DFT results

Within r2SCAN, Zr2NiSn (space group P21/m) is found to have a σ_abs/V for a small spherical nanoparticle in water at λ = 400–700 nm of 15 μm²/μm³ and a σ_abs/V for a small spherical nanoparticle in water at λ = 700–1350 nm of 7.4 μm²/μm³.
ZrCuSn (space group P63/mmc) was studied in r2SCAN, where its σ_abs/V for a small spherical nanoparticle in water at λ = 400–700 nm equals 13 μm²/μm³ and its σ_abs/V for a small spherical nanoparticle in water at λ = 700–1350 nm equals 5.0 μm²/μm³.
AgCaPdZn (space group R3m, rhombohedral) was studied in r2SCAN, where its σ_abs/V for a small spherical nanoparticle in water at λ = 400–700 nm equals 34 μm²/μm³ and its σ_abs/V for a small spherical nanoparticle in water at λ = 700–1350 nm equals 6.9 μm²/μm³.
Within r²SCAN+rVV10, BaFGeIn (space group P4/nmm, tetragonal) is found to have a σ_abs/V for a small spherical nanoparticle in water at λ = 400–700 nm of 8.8 μm²/μm³ and a σ_abs/V for a small spherical nanoparticle in water at λ = 700–1350 nm of 0.76 μm²/μm³.